Simulation summary

Compound & Space group & System & measured & Method & Result \\
\hline
Mo2P & Pnnm & - & - & r²SCAN & D$_{calc}$ 8.56 g cm⁻³; signed distance to the hull of all other phases (positive above) 60 meV per atom; cohesion energy 5.30 eV atom⁻¹; DOS(E$_F$) 0.50 per eV per atom \\
PbTi3O7 & C2/c & (11-2) surface & - & r²SCAN & surface energy γ 0.81 J/m2 \\
TlCu$_2$Te$_2$ & I4/mmm, No. 139 & - & formation enthalpy = -92 kJ/mol, or -0.191 eV/atom (298 K, EMF) & GGA-PBEsol & formation energy -0.12 eV atom⁻¹ \\
AsP14S2 & Pc & - & - & r2SCAN+rVV10 & formation energy 0.00 eV atom⁻¹ \\
TiO2 & C2/m & (111) surface & TiO2 (rutile, P42/mnm): mean surface energy = 2.2 J/m² (anhydrous surface) & r²SCAN & surface energy γ 0.85 J/m2 \\
Ta8MoN9 & R3m & - & - & r²SCAN & V/N 10.7 Å³/atom \\
α-PbO2-type tin dioxide & - & - & - & a learned potential, on slabs that it relaxed and DFT didn't & Wulff-averaged surface energy from slabs optimized by a machine learning interatomic potential without DFT relaxation 1.78 J/m2; relative area of the predominant {hkl} family on the equilibrium crystal shape (ECS), from MLIP-optimized slabs without DFT reoptimization 42 %; Wulff shape flatness (MLIP-relaxed slabs, no DFT relaxation) 1.07; elongation of the Wulff polyhedron based on surface slabs relaxed by a machine-learned force field instead of DFT 1.05; Wulff particle sphericity Ψ (surface slabs relaxed by a machine-learning force field, not DFT) 0.95 \\
NbMoN$_3$ & Cmcm, No. 63 & (011) face & - & r²SCAN & surface energy γ 1.23 J/m2 \\